GdCr2Si2 (space group I4/mmm); HSE; magnetization M 2.70 μB per atom
ZnTe (zinc telluride) (space group C222); HSE12; median energy of optical excitations 4.569 eV
TiNb2Pt (space group P42/mmc); r²SCAN; density of states within about 0.4 eV of the Fermi energy 0.807 states/eV per atom
CaLa3Pt2 (space group Pmc21), neutral La-on-Ca antisite defect (La_{Ca}), 24-atom supercell; rMS-RPBEl; density of states within about 0.4 eV of the Fermi energy 0.950 states/eV per atom
L10 NiPt (space group P4/mmm), Ga replacing Pt (Ga_{Pt}), 1 out of 16; r²SCAN (remark: doubtful); energy of substitution -0.87 eV
Y3Cu2Ga7 (space group C2/m), Si substituting for Ga (7-fold site), 1 in 21; HSE; density of states within about 0.4 eV of the Fermi energy 0.238 states/eV per atom
Hf5Te4 (space group I4/m); MS0; density of states within about 0.4 eV of the Fermi energy 0.528 states/eV per atom
PdRh2S4 (space group I41/amd), neutral Rh-on-S antisite defect (Rh_{S}), 28-atom supercell, elemental reference states; HSE (remark: doubtful: it includes the strain energy of another functional's geometry); formation energy E_f 3.16 eV
PtPdNi6 (space group P4/mmm), Co replacing Pd (Co_{Pd}), 1 out of 4; r2SCAN+rVV10 (remark: doubtful: it includes the strain energy of another functional's geometry); energy of substitution -0.06 eV
CuSbSe (100) surface (space group Pmn21), slab thickness = 3.8 Å; vdW-DF-cx; ionization potential 4.58 eV
CdIn2Se4 (cadmium indium selenide) (space group I41/amd), Pb replacing In (Pb_{In}), 1 out of 8; GGA-PBEsol; energy of substitution 1.03 eV
PdAu2Cu2Zn2 (space group C2/m); GGA-PBEsol; formation enthalpy -0.20 eV per atom
CoPtNi3 (space group I4mm); PBEsol+DMFT; largest paramagnetic-state d-shell local moment at long times 1.366 Bohr magnetons; instantaneous d-shell moment (maximum over sites) 1.798 Bohr magnetons
Au3In5Sn (010) surface (space group Imm2), slab thickness = 13.9 Å; GGA-PBEsol; surface energy σ 0.71 J/m²
InMn2Rh3 (space group P4/mmm); GGA-PBEsol; calculated band gap 0.00 eV
L12 titanium trialuminide, Ag replacing Ti (Ag_{Ti}), 1 out of 8; HSE (remark: doubtful: it includes the strain energy of another functional's geometry); energy of substitution 2.14 eV